Crystal & Theory & Remark & Result \\
\hline
P-doped (10^17.75 cm⁻³) ZnTe alloyed with 10% CdTe and grown at 700 °C with an anion share of 0.2 & our DFT code (r²SCAN) & - & log10 hole carrier concentration (cm-3) 17.65; log10 of the solubility limit in cm⁻³ 20.04; chemical potential excess over saturation -0.916 eV \\
WS2:Nb ([Nb] = 10^20.7 cm⁻³, growth temperature 400 °C, anion share 0) & our DFT code (r²SCAN) & - & log10 hole carrier concentration (cm-3) 20.70; acceptor ionization energy 0.110 eV; chemical potential excess over saturation 0.565 eV \\
SnSe grown in a hydrogen ambient (10^−2.5 bar, 700 °C, anion share 1) with K at a doping level of 10^20.1 cm⁻³ and given a post-growth anneal at 275 °C & VASP (PBEsol with hybrid band edges) & - & log10 hole carrier concentration (cm-3) 20.12; common logarithm of the compensating charge per cubic centimetre 16.88 \\
GaSe:Cd ([Cd] = 10^17.6 cm⁻³, growth temperature 750 °C, anion share 0.9) & HSE06 defect energies in mass action & - & log10 hole carrier concentration (cm-3) 16.14; common logarithm of the compensating charge per cubic centimetre 15.3; log10 of the solubility limit in cm⁻³ 16.92; chemical potential excess over saturation 0.255 eV \\
InAs–GaAs alloy (47% GaAs) doped with Be to 10^19.2 cm⁻³, grown at 500 °C, anion share 0.8 and a hydrogen partial pressure of 10^−1 bar, with a post-growth anneal at 400 °C & our DFT code (r²SCAN) & - & log10 hole carrier concentration (cm-3) 19.20; acceptor ionization energy 0.0173 eV; common logarithm of the compensating charge per cubic centimetre 13.14; log10 of the solubility limit in cm⁻³ 19.17; chemical potential excess over saturation 0.00849 eV \\
4H-SiC, doped with 10^16.7 cm⁻³ B, grown at 1550 °C with anion share 1 and 10^−1 bar of hydrogen & our DFT code (r²SCAN) & hydrogen from H2 or its compound with the anion, whichever gives it the lower chemical potential & log10 hole carrier concentration (cm-3) 16.48; log10 of the solubility limit in cm⁻³ 18.88; chemical potential excess over saturation -1.06 eV \\
GaAs, doped with 10^18.5 cm⁻³ Zn, grown at 850 °C with anion share 0.6 and 10^−1 bar of hydrogen, annealed at 400 °C & VASP (PBEsol with hybrid band edges) & - & log10 hole carrier concentration (cm-3) 18.50; common logarithm of the compensating charge per cubic centimetre 15.5; chemical potential excess over saturation -0.741 eV \\
CuScO2 (dopant: Mg, doping density: 10^20.3/cm³, growth: 1100 °C at anion share 0 and Cu share 1) & VASP (PBEsol with hybrid band edges) & - & log10 hole carrier concentration (cm-3) 19.27; log10 of the solubility limit in cm⁻³ 20.21; chemical potential excess over saturation 0.0442 eV \\
crystal of CuI grown under hydrogen at 10^0 bar, anion share 0.4 and a temperature of 350 °C, with sulfur doping of 10^15.5 per cm³ & HSE (33% exact exchange) defect energies in mass action & hydrogen from H2 or its compound with the anion, whichever gives it the lower chemical potential & log10 hole carrier concentration (cm-3) 18.46; common logarithm of the compensating charge per cubic centimetre 15.16; log10 of the solubility limit in cm⁻³ 19.55; chemical potential excess over saturation -0.539 eV \\
SnS, doped with 10^19.6 cm⁻³ Tl, grown at 700 °C with anion share 1 and 10^−2.5 bar of hydrogen, annealed at 275 °C & HSE (33% exact exchange) defect energies in mass action & hydrogen from H2 or its compound with the anion, whichever gives it the lower chemical potential & log10 hole carrier concentration (cm-3) 19.86; common logarithm of the compensating charge per cubic centimetre 16.47 \\
GaSb–AlSb alloy (40% AlSb) doped with Zn to 10^19.5 cm⁻³, grown at 700 °C, anion share 0.5 and a hydrogen partial pressure of 10^−3 bar, with a post-growth anneal at 350 °C & VASP (PBEsol with hybrid band edges) & - & log10 hole carrier concentration (cm-3) 19.50; acceptor ionization energy 0.0198 eV; log10 of the solubility limit in cm⁻³ 20.09; chemical potential excess over saturation -0.268 eV \\
BP:Be ([Be] = 10^20.4 cm⁻³, growth temperature 900 °C, anion share 0.6) & VASP (PBEsol) & - & log10 hole carrier concentration (cm-3) 20.40; acceptor ionization energy 0.0710 eV; common logarithm of the compensating charge per cubic centimetre 17.61; chemical potential excess over saturation 0.694 eV \\
GaAs with 35% AlAs, doped with 10^17.55 cm⁻³ Be, grown at 600 °C with anion share 0.42 & VASP (PBEsol with hybrid band edges) & - & log10 hole carrier concentration (cm-3) 17.48; acceptor ionization energy 0.0373 eV; common logarithm of the compensating charge per cubic centimetre 12.28; chemical potential excess over saturation -0.418 eV \\
germanium (dopant: gallium, concentration: 10^19.9 atoms/cm³, growth temperature: 850 °C) & HSE with exchange set by host (25% Si, 33% Ge) & - & log10 hole carrier concentration (cm-3) 19.90; acceptor ionization energy 0.00983 eV \\
10^19.4 cm⁻³ Ga-doped Si after growth at 1200 °C in 10^−1.5 bar of hydrogen followed by an anneal at 650 °C & VASP (PBEsol) & - & log10 hole carrier concentration (cm-3) 19.40; acceptor ionization energy 0.0362 eV; log10 of the solubility limit in cm⁻³ 20.35; chemical potential excess over saturation -0.336 eV \\
CdTe, doped with 10^17 cm⁻³ Li, grown at 900 °C with anion share 0 & VASP (PBEsol with hybrid band edges) & - & log10 hole carrier concentration (cm-3) 1.567; common logarithm of the compensating charge per cubic centimetre 16.8; log10 of the solubility limit in cm⁻³ 21.27; chemical potential excess over saturation -0.887 eV \\
germanium doped with 10^20.45 gallium atoms/cm³ and 10^20 tin atoms/cm³ at a growth temperature of 750 °C & our DFT code (r²SCAN) & - & log10 hole carrier concentration (cm-3) 20.45; log10 of the solubility limit in cm⁻³ 20.85; chemical potential excess over saturation -0.298 eV \\
ZnTe:P ([P] = 10^17 cm⁻³, growth temperature 600 °C, anion share 0.9) & VASP (PBEsol) & - & log10 hole carrier concentration (cm-3) 18.27; acceptor ionization energy 0.0447 eV; chemical potential excess over saturation -0.451 eV \\
InP grown in a hydrogen ambient (10^−1 bar, 1000 °C, anion share 0.33) with Zn at a doping level of 10^17.3 cm⁻³ and given a post-growth anneal at 475 °C & VASP (PBEsol with hybrid band edges) & - & log10 hole carrier concentration (cm-3) 17.27; common logarithm of the compensating charge per cubic centimetre 15.03; log10 of the solubility limit in cm⁻³ 19.79; chemical potential excess over saturation -0.896 eV \\
SiGe:Ga (5% Ge, N_Ga = 10^16.1 cm⁻³, T_growth = 900 °C) & VASP (PBEsol) & - & log10 hole carrier concentration (cm-3) 16.42; acceptor ionization energy 0.0348 eV \\
WSe2 grown in a hydrogen ambient (10^−3 bar, 1100 °C, anion share 0.8) with Nb at a doping level of 10^20.65 cm⁻³ and given a post-growth anneal at 775 °C & VASP (PBEsol with hybrid band edges) & - & log10 hole carrier concentration (cm-3) 20.65; acceptor ionization energy 0.139 eV; log10 of the solubility limit in cm⁻³ 20.78; chemical potential excess over saturation -0.0862 eV \\
GeSi:Ga (50% Si, N_Ga = 10^19.9 cm⁻³, T_growth = 900 °C) & VASP (PBEsol) & - & log10 hole carrier concentration (cm-3) 19.90; log10 of the solubility limit in cm⁻³ 20.68; chemical potential excess over saturation -0.366 eV \\
GaP:Be ([Be] = 10^16.7 cm⁻³, growth temperature 1000 °C, anion share 0.4) & our DFT code (r²SCAN) & - & log10 hole carrier concentration (cm-3) 16.69; acceptor ionization energy 0.0392 eV; chemical potential excess over saturation -1.52 eV \\
GaP grown in a hydrogen ambient (10^−1 bar, 1000 °C, anion share 0.5) with Mg at a doping level of 10^18.85 cm⁻³ and given a post-growth anneal at 475 °C & our DFT code (r²SCAN) & - & log10 hole carrier concentration (cm-3) 18.85; common logarithm of the compensating charge per cubic centimetre 13.43; chemical potential excess over saturation -0.144 eV \\